Computed values

1. amorphous InGaZnO₄ generated with a cooling rate of 270 K/ps, In atom (with a share of the trapped electrons; neighbours O at 2.05, 2.13, 2.26 and 2.32 Å; nearest metal In at 2.76 Å; 2.5 Å from the defect) at interstitial H (charge -1; as a hydroxyl; nearest metals In at 2.5 Å, In at 2.5 Å, In at 2.8 Å, Zn at 2.8 Å and In at 3.0 Å): r2SCAN (remark: a learned potential made the glass; metals trap two of the electrons, and in HSE06 such forms are almost never as stable as charge +1) gain of s electrons in the atom's sphere (relative to the same atom without the defect) 0.09